Simulation summary

Compound; Symmetry; System; Functional; Result; expt.
CoPd2Al3; P4/mmm; Au substituting for Co, 1 in 4; DFT (r2SCAN); "unit-cell edge length a 3.014 angstrom; c lattice constant 9.075 angstrom; mean distance between the dopant and its 8 nearest neighbours 2.645 angstrom; change in average atomic volume 3.307 %"; -
orthorhombic SiC; #38; -; PBEsol+D3; calculated Eg 0.29 eV; SiC (4H, P63mc): band gap 3.26 eV (below 5 K)